First-principles data

We ran rev-vdW-DF2 on the reaction Al(iPr-amd)Cl2* → Al(iPr-amd)Cl* + Cl* on Al-terminated NiAl(100) (iPr-amd: N,N'-diisopropylacetamidinate) and found that its breaking Al-Cl bond distance at the TS is 3.19 Å, its transition-state imaginary-mode wavenumber with immobile slab atoms, sign dropped is 80 1/cm, its net atomic Bader charges summed over the adsorbate in the transition state is -3.16 e and its ZPE difference between transition state and initial state is -0.03 eV. When the formation of Al(CH3)2* and Cl* from Al(CH3)2Cl* on the Al/Co-terminated CoAl(110) slab with PF3 preadsorbed at a surface density of 3.3 nm⁻² (simulation cell of 0.91 nm² in the surface plane) is calculated with rev-vdW-DF2 (remark: the saddle is mainly another motion than the bond's breaking), the breaking Al-Cl bond distance at the TS is 2.69 Å, the transition-state imaginary-mode wavenumber with immobile slab atoms, sign dropped is 27 1/cm, the net atomic Bader charges summed over the adsorbate in the transition state is -0.04 e and the ZPE difference between transition state and initial state is 0.03 eV. We ran rev-vdW-DF2 on AlCl2(ads) → AlCl(ads) + Cl(ads) on Al-terminated Ni2Al3(10-11) and found that its breaking Al-Cl bond distance at the TS is 2.92 Å, its transition-state imaginary-mode wavenumber with immobile slab atoms, sign dropped is 47 1/cm and its ZPE difference between transition state and initial state is -0.01 eV. We ran rev-vdW-DF2 on the reaction AlCl2F* → AlClF* + Cl* on Al-terminated D023-ZrAl3(110) and found that its breaking Al-Cl bond distance at the TS is 2.99 Å, its transition-state imaginary-mode wavenumber with immobile slab atoms, sign dropped is 84 1/cm, its net atomic Bader charges summed over the adsorbate in the transition state is -1.43 e and its ZPE difference between transition state and initial state is -0.01 eV.